Cu4ZrSnS6 [#8] by PET-MAD-S 1.6 (machine-learned potential) => formation energy -0.70 eV atom⁻¹